Y2MnTe4 [Fd-3m], at 300 K; r2SCAN+rVV10; frequency below which phonons contribute 50% of κ$_{L}$ in 100 nm grains 36 cm-1; frequency below which phonons contribute 90% of κ$_{L}$ in 100 nm grains 107 cm-1
silver scandium telluride (AgScTe$_{2}$) [P$\bar{3}$m1], absolute temperature 300 K; r2SCAN+rVV10; frequency below which phonons contribute 50% of κ$_{L}$ in 100 nm grains 74 cm-1; frequency below which phonons contribute 90% of κ$_{L}$ in 100 nm grains 198 cm-1
sodium silver oxide (NaAg$_{3}$O$_{2}$) [Ibam], absolute temperature 300 K; r2SCAN meta-GGA; frequency below which phonons contribute 50% of κ$_{L}$ in 100 nm grains 51 cm-1; frequency below which phonons contribute 90% of κ$_{L}$ in 100 nm grains 210 cm-1
Sn5O6 [P21/c], at 600 K; r2SCAN+rVV10; frequency below which phonons contribute 50% of κ$_{L}$ in 100 nm grains 50 cm-1; frequency below which phonons contribute 90% of κ$_{L}$ in 100 nm grains 189 cm-1